Calculated properties

LaNi2Al5 (Immm), (010) face, 17.5 Å thin film by r2SCAN -> surface energy σ 1.66 J m-2
BaMgAsF (P4/nmm), (100) face, 10.9 Å thin film by N12-SX (remark: doubtful: it includes the strain energy of another functional's geometry) -> surface energy σ 0.80 J m-2
InAl2 (P-3m1), (11-20) face, 7.5 Å thin film by PBEsol -> surface energy σ 0.63 J m-2
NbCoGe (Pnma), (001) face, 3.5 Å thin film by PBEsol -> surface energy σ 2.53 J m-2